TmBO3 (thulium borate) (No. 40) by r2SCAN => bulk modulus B 131 GPa
HoFeCo (No. 74) by r2SCAN => bulk modulus B 111 GPa
Mg3WN4 (Pmn21) by r2SCAN => bulk modulus B 130 GPa
Ca5MnO6 (C2/m) by r²SCAN+U => bulk modulus B 122 GPa
Al2SiTe (No. 12) by r²SCAN+rVV10 => bulk modulus B 37 GPa
Sc2(SeO3)2(SeO4) (No. 14) by r²SCAN+rVV10 => bulk modulus B 51 GPa
InGe2Sb (No. 122) by r²SCAN+rVV10 => bulk modulus B 53 GPa
AlMoO3 (No. 14) by r²SCAN+U => bulk modulus B 227 GPa